With HSE03, we obtain for the neutral aluminum self-interstitial in BaZnAl₃ (space group I4mm, no. 107) (45-atom host supercell) a near-Fermi-level density of states (DOS, window half-width ≈ 0.4 eV) of 0.276 states/eV per atom.

With r2SCAN+SOC, we obtain for a neutral platinum monovacancy (site 5 of 5) in NbMoPt₁₄ (space group P4/mmm, no. 123) (32-atom host supercell) a near-Fermi-level density of states (DOS, window half-width ≈ 0.4 eV) of 0.845 states/eV per atom.

With DFT-HSE06, we obtain for the (010) face of In₄GaPAs₄ (space group Cm, no. 8) (4.2 Å slab) a computed E_g of 2.3 eV.

Calculations on the (110) surface of Fe3Pt2Ni (space group P4/mmm) (7.5 Å film) with HISS (remark: doubtful: it includes the strain energy of another functional's geometry) yield a surface energy γ of 1.9 J/m^2.

Calculations on the (10-10) face of YNiSn (space group P-62m, no. 189) (18.7 Å slab) with DFT-r2SCAN yield a surface energy γ of 1.5 J/m^2.

With DFT-r2SCAN, we obtain for aluminum at the cadmium position in MgCdZn₂S₄ (space group P3m1, no. 156) (1 in every 4 substituted) a substitution energy E_sub of 0.4 eV.

Calculations on the (100) surface of Fe3Ni7 (space group C2/m) (12.4 Å film) with PBEsol+DMFT yield a long-time d-shell moment in the paramagnet (maximum over sites) of 2.824 μB and a maximum instantaneous local moment of a d shell of 2.940 μB.

Calculations on sodium at the silver position in AgAlO₂ (space group Pna2₁, no. 33) (1 in every 8 substituted) with DFT-PBEsol yield a substitution energy E_sub of -2.9 eV.

Calculations on the (110) face of β-PbO₂ (space group P4₂/mnm, no. 136) (14.1 Å slab) with HSEsol yield an ionization potential (IP) of 8.5 eV.

Calculations on Hf₄ZrSSe₉ (space group P3m1, no. 156) with r2SCAN+D3(BJ) yield a cell parameter a of 3.747 angstrom and a c of 30.83 angstrom.

Calculations on the (101) face of SrRuGa (space group P4/nmm, no. 129) (15.1 Å slab) with DFT (LDA) yield a near-Fermi-level density of states (DOS, window half-width ≈ 0.2 eV) of 0.618 states/eV per atom.

With BEEF-vdW, we obtain for a neutral cobalt monovacancy in Zr₄CoGa (space group P4/mcc, no. 124) (24-atom supercell, referenced to the pure elements) (remark: doubtful: it includes the strain energy of another functional's geometry) a formation energy of 1.9 eV.

Calculations on La substituting for Ba (6-fold site) in Ba3Cr2O8 (space group R-3m) (1 in 6) with DFT-PBEsol yield a substitution energy E_sub of -0.8 eV.

Calculations on nickel at the platinum position in Ca₂Pt₃Sn (space group R-3m, no. 166) (1 in every 12 substituted) with DFT-HSE06 yield a near-Fermi-level density of states (DOS, window half-width ≈ 0.4 eV) of 0.327 states/eV per atom.

Calculations on TlCdF₂Br (space group P4mm, no. 99) with EV93 yield an ε_∞ (isotropic average) of 3.273, an orientationally averaged refractive index in the long-wavelength limit of 1.809 and an optical anisotropy Δn (n_e − n_o) of 0.004.

Calculations on the (110) surface of TiAgCuAl (space group P4mm) (4.0 Å film) with DFT-PBEsol yield a near-Fermi-level density of states (DOS, window half-width ≈ 0.2 eV) of 1.064 states/eV per atom.

Calculations on Ag₂Zn₂TeO₆ (space group C2/m, no. 12) with DFT-HSE06 yield a median energy of optical transitions of 9.158 eV.

Calculations on RhPd₄Zn₅ (space group P4/mmm, no. 123) with DFT (LDA) yield a near-Fermi-level density of states (DOS, window half-width ≈ 0.2 eV) of 0.276 states/eV per atom.

Calculations on hafnium at the niobium position in NbVO₅ (space group Pnma, no. 62) (1 in every 4 substituted) with DFT-PBEsol (remark: doubtful) yield a substitution energy E_sub of 0.2 eV.

With PET-OMAD-S (machine-learned potential), we obtain for potassium at the strontium position (15-fold site) in Sr₃Cu₄Al₂ (space group C2/m, no. 12) (1 in every 9 substituted) a substitution energy E_sub of 1.1 eV.

Calculations on a neutral selenium monovacancy (site 2 of 2) in Zn₈S₅Se₃ (space group Pmm2, no. 25) (32-atom host supercell) with DFT-HSE06 yield an average outward displacement of the defect's nearest neighbors of -0.259 angstrom and a greatest distance moved by any host atom of 0.610 angstrom.

Calculations on AlTaNbW5 (space group Pm) with LAK yield a near-Fermi-level density of states (DOS, window half-width ≈ 0.4 eV) of 0.526 states/eV per atom.

With vdW-DF2, we obtain for the (11-20) face of CdZn₂S₃ (space group R3m, no. 160) (3.9 Å slab) (remark: doubtful: it includes the strain energy of another functional's geometry) a surface energy γ of 0.3 J/m^2.

Calculations on neutral selenium on the antimony site (site 2 of 2) in Sc₅Sb₄Se (space group Immm, no. 71) (30-atom host supercell) with DFT-PBEsol yield a near-Fermi-level density of states (DOS, window half-width ≈ 0.4 eV) of 0.345 states/eV per atom.

Calculations on Ca₂NH (space group Fd-3m, no. 227) with DFT-r2SCAN yield a cell parameter a of 10.06 angstrom. When it is measured, a = 10.13 Å (rocksalt-based).

With rVV10, we obtain for a free-standing 2D crystal of HfSeHBr (space group R3m, no. 160) (3L) (remark: doubtful: the gap is so narrow that the bands may be crossed or inverted) a computed E_g (direct) of 0.119 eV.

With DFT-PBEsol, we obtain for Co₂Pd₅AuNi₆ (space group C2, no. 5) an average bond length from Pd to its 12 closest atoms of 2.649 angstrom and an average bond length from Au to its 12 closest atoms of 2.702 angstrom.

Calculations on a neutral Se interstitial in KAsSeO6 (space group P312) (27-atom cell) with DFT-HSE06 yield a computed maximum gap around the Fermi energy of 2.922 eV and a computed HOMO-LUMO energy gap ΔE_HL of 2.922 eV.

Calculations on platinum at the gold position in YAuAl (space group Pnma, no. 62) (1 in every 8 substituted) with DFT-r2SCAN yield a near-Fermi-level density of states (DOS, window half-width ≈ 0.4 eV) of 0.492 states/eV per atom.

Calculations on Ru₃RhPt₂ (space group P3m1, no. 156) with r2SCAN+D3(BJ) yield a near-Fermi-level density of states (DOS, window half-width ≈ 0.2 eV) of 1.023 states/eV per atom.

Calculations on Sr₆GeN₂ (space group C2/m, no. 12) with DFT-HSE06 (remark: doubtful: it includes the strain energy of another functional's geometry) yield a ΔE_f of -0.4 eV/atom.

Calculations on Au5Cu4 (space group I4/mmm) with EAM (force field) yield a V/N of 15 Å3/atom.